Computed values

Compound	Space group	System	Functional	Remark	Result
a-InGaO (In:Ga = 1:1)	-	Ga atom (bonded to 4 O at 1.83 to 1.91 Å), pristine structure from quench run 1	LAK on r2SCAN geometries	such values missed their lab check; a learned potential made the glass	⁷¹Ga quadrupole coupling constant (C_Q) 35.3 MHz
product complex of the gas-phase protolysis Rh(acac)(cod) + HCl → Rh(cod)Cl + Hacac	-	singlet; Hacac: acetylacetone (enol), acac: acetylacetonate, cod: 1,5-cyclooctadiene	ωB97X-D3(BJ)	-	distance between the H and O atoms that become bonded in the reaction 1.00 Å; Mayer bond order for the hydrogen–oxygen bond established in the course of the reaction 0.90
gaseous NbI5	-	name: niobium pentaiodide	binary-encounter-Bethe (BEB) theory on Hartree-Fock orbitals with an ωB97M-V threshold	not checked against measurements; its ionization threshold is unsure; Hartree-Fock's electronic state may differ from DFT's	total ionisation cross section σ$_{ion}$ for 70 eV electrons 29.2 Å²; total ionisation cross section σ$_{ion}$ for 100 eV electrons 26.7 Å²; total ionisation cross section σ$_{ion}$ for 200 eV electrons 19.5 Å²; total ionisation cross section σ$_{ion}$ for 500 eV electrons 10.7 Å²; total ionisation cross section σ$_{ion}$ for 1000 eV electrons 6.33 Å²
Al(CH$_3$)$_2$ClF adspecies on the Al termination of Al$_3$Ta(110)	-	-	optB88-vdW//rev-vdW-DF2	the same calculation in rev-vdW-DF2 missed its lab check	formation energy with Al(s), CH$_4$(g), HCl(g), HF(g) and H$_2$(g) as reference species -3.72 eV
otherwise clean Si(001)-2×1, calculated in a cell of four dimers	-	reaction H* + H* → H2(g) (recombinative desorption) at neighbouring atoms of two dimers in one row (Si-H and Si-H), surface cell area 1.18 nm²	RPBE//r2SCAN+rVV10	r2SCAN+rVV10 missed its lab check on barriers; a bare dimer is flat rather than buckled in some state; a state with two lone dangling bonds may have a lower, spin-polarized form; an unconfirmed saddle	E$_a$ 2.06 eV
a Si dangling bond (backed by three N) with P in place of the Si near the interface of Si3N4 on the polar faces of GaN	-	1.0 Å into the amorphous Si3N4 from interface 2, the N face, (000-1), of GaN against Si3N4	HSE06 hybrid DFT	one site in one model; a metastable level; a nearby site is lower; a lower state of another sort isn't counted; this method missed its lab check	thermodynamic charge-state transition energy (+2/+1) from the valence band top of GaN 1.43 eV
amorphous multicomponent oxide with In, Ga and Zn cations in a mole ratio of 2:1:1	-	In atom (bonded to 4 O; to 5 O without the defect; 2.66 Å from the defect) at an O vacancy (charge 0; the missing O was bonded to 4 In; nearest metals In at 1.9 Å, In at 2.2 Å, In at 2.6 Å, In at 2.7 Å and Zn at 3.2 Å)	r2SCAN meta-GGA	such values missed their lab check, which had only other elements; a learned potential made the glass	C_Q (e²qQ/h) of ¹¹⁵In -236 MHz; EFG asymmetry parameter η 0.81
aqueous cleavage of the Ge-O bond of GeH2(GeH3)-OH (a cluster model of germanium) by H2O2 (keeping its O-O bond)	-	plus 3 explicit H2O, etchant conc. 1 M, proceeding associatively	LC-ωPBE-D3(BJ)/SMD//B3LYP-D4	this method missed its lab check; in ωB97M-V/SMD it lies below a neighboring minimum, so is no barrier from that side	ΔG‡(TS1) relative to separated reactants (Ge–O formation + 2 H transfers, 25 °C) 95.2 kJ mol⁻¹; ΔG$_{TS2}$ (Ge-O breaking + 2 H transfers, T = 25 °C, relative to the free reactants) 95.7 kJ mol⁻¹
Bi2 O4 Pd1	I4cm	geometry optimized at the r²SCAN level	DFT (PBEsol)	it has a gap, or nearly one, in some functional, so may be no metal	areal ballistic conductance for transport normal to the (001) plane 0.142 ×10¹⁵ S/m²; areal ballistic conductance for transport normal to the (100) plane 0.130 ×10¹⁵ S/m²; areal ballistic conductance for transport normal to the (110) plane 0.131 ×10¹⁵ S/m²; areal ballistic conductance for transport normal to the (101) plane 0.146 ×10¹⁵ S/m²; areal ballistic conductance for transport normal to the (111) plane 0.148 ×10¹⁵ S/m²
F on O's site in amorphous In-Ga-Zn oxide (In:Ga:Zn = 2:1:2)	-	at an O site originally bonded to Zn at 1.98 Å, In at 2.08 Å, In at 2.09 Å, Fermi level at the conduction band minimum, against ½F2 and ½O2	r2SCAN meta-GGA	a learned potential made the glass; not checked against measurements; one site in one model	energy required to form the defect in charge state +1 -1.51 eV
first intermediate in the aqueous cleavage of the Si-O bond of Si(OH)F2-OSiH3 (a cluster model of SiO2) by HF with H3PO4	-	3 further explicit waters, etchant at 1 mol/L, its parts already together, associative path; at this point: adduct	ωB97M-V/SMD//B3LYP-D4	-	bond order (Wiberg) of the Si–O linkage to the departing fragment 0.64; IAO-derived charge of the silicon center 2.01 e; leaving O atom charge (IAO) -0.99 e
solid Ta(C5Me5)(CH2tBu)2(NtBu) (CH2tBu has SMILES CC(C)(C)[CH2-])	-	molecular crystal, sp. gr. P21/c, Z(primitive) = 4	PBE0-D4//rev-vdW-DF2	the same calculation in rev-vdW-DF2 missed its lab check on differences between like compounds	E$_{sub}$ (no ZPE or thermal corrections) 109.1 kJ mol⁻¹; ΔH$_{sub}$(298 K) estimated as ΔE$_{static}$ − 2RT 104.1 kJ mol⁻¹; ΔE$_{disp}$ (D4 part of the static sublimation energy) 131.5 kJ mol⁻¹
gas-phase reaction Si(OCH3)3(CH2CH2CH3) + SiH3NHSiH3 → Si(OCH3)2(N(SiH3)2)(CH2CH2CH3) + CH3OH	-	second reactant: a molecular model of an imide bridge; surface modeled: silicon nitride	PW6B95-D3(BJ)//ωB97X-D3(BJ)	not checked against measurements	enthalpy of reaction at 298 K 20.2 kJ mol⁻¹
elementary step NH$_3$* + Cl* → NH$_2$* + HCl* on Co/Si-terminated CoSi$_2$(110)	-	-	optB88-vdW//rev-vdW-DF2	not checked against measurements	ΔE$_{rxn}$ (species adsorbed separately) 0.82 eV
TaN(100) (cubic, clean, distorted)	-	O atom (bonded to H and O, and to Ta of the surface) of intact adsorbed H2O2, adsorbed at a surface density of 0.65 × 10¹⁴ per cm²	r2SCAN on r2SCAN+rVV10 geometries	the thin slab distorts; the surface is metastable, as it has a lower form; at best metastable, as a reacted form is lower	Bader charge on O in the ground state -0.73 e; Bader charge on O in the core-hole state, including the charge of the hole -0.62 e; screening electrons gained by the adsorbate with the core hole (Bader count, which overstates charge transfer) 0.93
exchange reaction SiH$_2$Cl$_2$(g) + AlI$_3$(g) → SiHCl$_2$I(g) + AlHI$_2$(g)	-	-	ωB97M-V//ωB97X-D3(BJ)	not checked against measurements	enthalpy of reaction at 298 K 62.3 kJ mol⁻¹; reaction Gibbs energy Δ$_r$G at 100 °C and 1 bar 55.9 kJ mol⁻¹; reaction Gibbs energy Δ$_r$G at 200 °C and 1 bar 53.8 kJ mol⁻¹; reaction Gibbs energy Δ$_r$G at 300 °C and 1 bar 51.4 kJ mol⁻¹; reaction Gibbs energy Δ$_r$G at 400 °C and 1 bar 49.0 kJ mol⁻¹
amorphous In-Ga-Zn oxide (In:Ga:Zn = 1:1:4)	-	O atom (bonded to 2 In and 2 Zn; 3.49 Å from the defect) at an O vacancy holding one H (charge -1; as H on metal; the missing O was bonded to 1 Ga and 2 Zn; nearest metals Zn at 1.6 Å, Zn at 1.7 Å, Zn at 2.1 Å, Zn at 2.2 Å and Zn at 3.3 Å)	HSE06 on r2SCAN geometries	such values missed their lab check; a learned potential made the glass; it may ionize in a larger cell; metals trap two of the electrons, and in HSE06 such forms are almost never as stable as charge +1; includes a lasting rearrangement of the glass	NQCC C_Q for ¹⁷O -1.99 MHz
amorphous multicomponent oxide with In, Ga and Zn cations in a mole ratio of 2:3:1	-	Ga atom (bonded to 4 O; to 5 O without the defect; 2.24 Å from the defect) at an O vacancy holding one H (charge +1; as H on metal; the missing O was bonded to 1 In, 2 Ga and 1 Zn; nearest metals Ga at 2.0 Å, Ga at 2.2 Å, Zn at 2.2 Å, In at 2.6 Å and Ga at 2.9 Å)	LAK on r2SCAN geometries	such values missed their lab check; a learned potential made the glass; includes a lasting rearrangement of the glass; the sign means little, as η is near 1	⁷¹Ga quadrupole coupling constant (C_Q) 15.5 MHz
gaseous GaMe3(C2H4)	-	name: (ethylene)trimethylgallium	ωB97X-D3(BJ)	-	Hirshfeld atomic charge of Ga 0.43 e; Hirshfeld group charge of each methyl ligand -0.20 e; Hirshfeld partial charge on the coordinated ethylene 0.16 e
NiCl2(10-14)	-	reaction Ni(SCH3)* + Cl* → Ni vacancy + NiCl(SCH3)(g) at a top Ni atom (originally bonded to 5 Cl), 1.44 nm² cell	HSE06-D3(BJ)//r2SCAN+rVV10	not checked against measurements	ΔE$_{des}$ of the etch product 3.70 eV
lanthanum oxide (La$_2$O$_3$)	P-3m1	A-type structure, in shear on (10-11) along [-12-10], other stresses relaxed	RPBE	the indices depend on the axes' setting, which may be turned 180° about c from the usual one	shear stress (true) at 1.4% applied shear strain 0.13 GPa; shear stress (true) at 3.5% applied shear strain 0.31 GPa; shear stress (true) at 7% applied shear strain 0.65 GPa; shear stress (true) at 10.5% applied shear strain 1.10 GPa; shear stress (true) at 14% applied shear strain 1.59 GPa; shear stress (true) at 17.5% applied shear strain 2.08 GPa
free-standing ZrO$_2$ slab (parent phase: monoclinic P21/c, orientation: (010), cation layers: 6)	-	1 × (O → 2 F) per face per cell, cell area 27 Å²	LDA on r2SCAN+rVV10 geometries	not checked against measurements	specific surface energy (mean of both faces, relative to the crystal and free HF and H2O at 0 K) 0.26 J/m²; total energy referenced to the monoclinic (P21/c) bulk crystal and isolated HF and H$_2$O at T = 0 K 72.0 meV per cation; reaction energy relative to the bare film per O replaced by 2 F, consuming HF and releasing H$_2$O (negative if favorable) -2.211 eV; abs. face-to-face vacuum-level offset 0.00 eV
4H-silicon carbide	-	interstitial B, spin state with total moment 0 μB for defect charge +3 and 1 μB for defect charge +2, metastable form of the defect at charge +2	DD-r2SCAN	-	total mass-weighted distortion ΔQ (+3/+2) 2.67 amu^½ Å; ΔR$_{max}$ between charge states +3 and +2 0.68 Å
amorphous Si$_{44}$N$_{62}$H$_{26}$ (a model of SiN:H at 20 at.% H concentration)	-	reaction Si-H + H2 → Si-H + H2 of one molecule with one Si-H bond, for a single site chosen for its low-energy product, bond length 1.47 Å, the Si under attack bound to 1 H and 3 N and the departing H to 1 Si	r2SCAN+rVV10	this method missed its lab check on reaction energies; the glass is a bond-switching model; an exchange, so it measures only a rearrangement of the glass	Gibbs free energy of reaction at 25 °C with the byproduct released to the gas phase and each gas at 1 bar 0.00 eV; Gibbs free energy of reaction at 400 °C with the byproduct released to the gas phase and each gas at 1 bar 0.00 eV; Gibbs free energy of reaction at 900 °C with the byproduct released to the gas phase and each gas at 1 bar 0.00 eV
freestanding GeO$_2$ thin film with (100) surfaces and 8 cation layers derived from the orthorhombic α-PbO$_2$-type structure (Pbcn)	-	indexed with a = 4.3 Å, b = 5.3 Å, c = 4.8 Å, no adsorbates	one-shot HSE06 on r2SCAN+rVV10 orbitals and geometries	not checked against measurements; the k-mesh can miss a band edge	electron affinity from the bulk CBM, averaged over both surfaces 6.15 eV
Ni-terminated δ-Ni2Si(100) with a flat, clean surface	-	cut with its top layer 0.63 Å above the next (Ni) layer, termination variant 1, primitive surface cell	LAK + Boltzmann transport	the same calculation in r2SCAN missed its lab check on pure metals	diffusivity of surface scattering, 1 - p (0 if perfectly specular) 0.515; surface-scattering contribution to the resistivity–thickness product per surface, thick-film limit, averaged over current directions 11.35 μΩ cm nm; Δρ·d per surface, thick-film limit, I ∥ [010] 10.74 μΩ cm nm; Δρ·d per surface, thick-film limit, I ∥ [001] 12.00 μΩ cm nm; unrelaxed 1 − p, with p the Fuchs specularity parameter (0 for specular reflection) 0.498; surface-scattering contribution to the resistivity–thickness product per surface, thick-film limit, for fully diffuse scattering (p = 0) 22.04 μΩ cm nm
amorphous MoO$_3$, OH coverage 4.1 nm⁻² (native MoOx model)	-	reaction O-H* + Hf(NMe2)4 → O-Hf(NMe2)3* + HNMe2 (Hf(NMe2)4 = tetrakis(dimethylamido)hafnium) at a full inhibitor layer of acetic acid (bound by AcOH + OH* → C2H3O2* + H2O; 4.1 per nm²), less one molecule per cell,, 1.46 nm² surface unit cell	rev-vdW-DF2//r2SCAN+rVV10	not checked against measurements; a structure isn't fully relaxed; its electronic state is in doubt; one patch of a glass that a learned potential made; the reference layer relaxed to a lower form	energy of the adsorbed products relative to the separated reactants -2.34 eV
OH/NH-covered β-Si$_3$N$_4$(0001), with 6.0 OH nm⁻² and 6.0 NH nm⁻²	-	acetylacetone (enol) adsorbed, 1.50 nm² periodic slab, gas held at 10 Pa	transition-state theory on HSE06-D3(BJ)//r2SCAN+rVV10	not checked against measurements; the slab has a lower form	log10 of the equilibrium fractional coverage by the intact molecule at 250 °C, ignoring reactions -6.4
(101) surface of α-cristobalite SiO$_2$ with a single-silanol density of 4.9 nm⁻²	-	etch step (*O)SiF3 + H2O(g) → *OH + SiF3(OH)(g) (H2O breaking the last Si-O back bond), 1.63 nm² supercell	HSE06-D3(BJ)//r2SCAN+rVV10	-	calculated band gap of the thin slab before the reaction step, including surface states 7.75 eV; HOMO level of the slab before the etch step (E$_{vac}$ = 0) -9.20 eV; pre-reaction lowest unoccupied energy level of the slab with respect to vacuum -1.45 eV; calculated thin-slab bandgap (transition state, surface states included) 7.82 eV; calculated electronic band gap of the thin slab model at the end of the step, including surface states, with any evolved gas removed 7.63 eV; position of the slab's highest occupied electronic level after the step and loss of any gaseous product (vacuum level set to zero) -9.01 eV
amorphous In-Ga-Zn oxide (In:Ga:Zn = 1:1:2)	-	O atom (bonded to 3 Ga; to 1 In and 3 Ga without the defect; 3.42 Å from the defect) at interstitial H (charge -1; as H on metal; nearest metals Zn at 1.7 Å, Zn at 1.7 Å, Ga at 2.5 Å, Zn at 3.0 Å and Ga at 3.2 Å)	r2SCAN meta-GGA	such values missed their lab check; a learned potential made the glass; usually not the lowest form at this charge	NQCC C_Q for ¹⁷O -3.49 MHz; EFG asymmetry parameter η 0.72
Mo(110) (clean surface)	-	reaction HexSH → C6H13S* + H* (by S-H scission; HexSH = hexanethiol), 1.12 nm² periodic slab, gas held at 10 Pa	transition-state theory on rev-vdW-DF2//r2SCAN+rVV10	this method missed its lab check on sticking probabilities; an upper limit; no saddle was found	lg of the reactive collision probability at the surface at 250 °C 0.0
bond scission of adsorbed CHCC that gives CH* and C2* on Si-terminated MoSi$_2$(112) with the tetragonal crystal structure	-	-	rev-vdW-DF2	this method missed its lab check; the surface itself rearranges; a much lower path may exist	activation energy (E$_a$) relative to the adsorbed reactant state 2.10 eV